Simulation summary

Within DFT-PBEsol, Hf4CO (space group Cmmm) is found to have a density of states within about 0.2 eV of the Fermi energy of 0.443 states/eV per atom.
La2Zn5Al3 (space group P-4m2) was studied in HISS+SOC (remark: doubtful), where its density of states within about 0.2 eV of the Fermi energy equals 0.301 states/eV per atom.
Mn6CN2 (space group P-31m) (at 15 GPa) was studied in hybrid DFT (HSE06), where its density of states within about 0.2 eV of the Fermi energy equals 0.331 states/eV per atom, its spin polarization near the Fermi level equals -24.68 % and its maximum spin magnetic moment on a single atom equals 3.137 μ_B.
Within r²SCAN+rVV10, LaZrN2 (space group P4/mmm) is found to have a density of states within about 0.2 eV of the Fermi energy of 0.273 states/eV per atom and a ⟨vF⟩ of 7.589 10⁵ m/s.